Calculated properties

pair of neutral In and Te atoms in vacuum, lowest electronic state found, positive if the Te end is positive by scalar-relativistic r2SCAN → dipole moment (2.4 Å apart) -2.80 D
pair of neutral Si and Ar atoms in vacuum, lowest electronic state found, positive if the Ar end is positive by scalar-relativistic r2SCAN → dipole moment (1 Å apart) 4.55 D, dipole moment (1.1 Å apart) 4.60 D, dipole moment (1.2 Å apart) 4.67 D, dipole moment (1.3 Å apart) 4.71 D, dipole moment (1.4 Å apart) 4.70 D, dipole moment (1.5 Å apart) 4.62 D